Calculated properties

Calculations on the (001) surface of LaNiGe2 in Cmcm (4.2 Å film) with SG4 yield a work function φ of 3.65 eV.